hexagonal Ba₃BO₃P (P6₃/mmc), beryllium-for-boron substitution by HSE => acceptor ionization energy (0/-) 0.05 eV, Ec − ε(0/-) 2.22 eV
CaSnO3 (Pnma), V on Sn's site, in the growth that favours it most by r²SCAN with HSE06 band edges => formation energy at the VBM for charge state +2 -1.84 eV, formation energy at the VBM for charge state +1 -2.15 eV, formation energy at the VBM for charge state 0 0.62 eV, formation energy at the VBM for charge state -1 4.26 eV
orthorhombic PtTiSi (Pnma) by r²SCAN => ΔHf -1.1 eV atom⁻¹
rhombohedral Rb₂CdSe₂O₆ (R3̄m), interstitial hydrogen by r²SCAN with HSE06 band edges (remark: further charges may be stable) => ε(+/-) − Ev 3.38 eV, Ec − ε(+/-) 2.06 eV
triclinic RuSi₄P₄ (P1), phosphorus vacancy, site 1a at 0.16 0.02 0.32 by r²SCAN with HSE06 band edges => ZPL position for electron capture by a center of charge +1 1.15 eV, relaxation energy for electron capture in charge state +1 0.32 eV, mean phonon energy ħω for electron capture at q = +1 27 meV, lower bound on the electron–phonon coupling strength (Huang–Rhys S) for electron capture at defect charge +1 12.0, classical barrier for electron capture by multiphonon emission at a center of charge +1 0.52 eV, free-to-bound emission peak (radiative electron capture, initial q = +1) 0.82 eV
rock-salt BaTe, (100) surface plane, outermost layer BaTe, subsurface BaTe, from the bulk band edges by HSE => electron affinity χ 2.5 eV; vs measured: BaTe (cubic, Fm-3m): electron affinity 1.43 eV (298 K)
monoclinic Ba₃Si₄P₆ (P2₁/m), sulfur-for-phosphorus substitution, site 4f at 0.29 0.0 0.18 by DD-RSH-CAM => ε(+/0) − Ev 1.13 eV, donor ionization energy (+/0) 0.00 eV
orthorhombic ScYO₃ (Pnma), (Sc_Y + Y_Sc) defect complex, charge: 0 by r²SCAN => close anti-site pair energy 1.27 eV
rhombohedral SnScO₂ (R3̄m), (011̄2) surface plane, outermost layer O, subsurface ScSn by r²SCAN => displacement of surface oxygen atoms away from the middle of the slab -0.15 Å
27R-SiC, phosphorus-for-silicon substitution, site 3a at 0 0 0.3, in the growth that favours it most by r²SCAN with HSE06 band edges => formation energy at the VBM for charge state +1 -1.38 eV, formation energy at the VBM for charge state 0 1.48 eV
orthorhombic ScLaO₃, oxygen self-interstitial by r²SCAN with HSE06 band edges => number of unpaired electrons (q = +1) 1, number of unpaired electrons (q = 0) 0.00, number of unpaired electrons (q = -2) 0.00
orthorhombic GaY₃O (Cmcm), (001) surface plane, outermost layer Y, subsurface O by r²SCAN => vacuum work function 3.0 eV